Simulation summary

Sb2SeSI2 [Pmc21] by PBE+D3(BJ) → density 5.647 g/cm³, mean distance to the nearest neighbour 2.765 Å, lattice constant a 4.082 Å, lattice constant b 10.25 Å, lattice constant c 8.549 Å, mean distance from Se to its 3 nearest neighbours 2.738 Å